First-principles data

Formula; Symmetry; Theory; Colour parameter L*; CIELAB a*; CIELAB b*; C*
Hf-Pt-Zn compound HfPt6Zn; P4/mmm, No. 123; r²SCAN; 81; 0.00; -3; 3
La-Pd-Zn-Al compound LaPdZn2Al; Imm2, No. 44; r²SCAN; 81; -1; 1; 2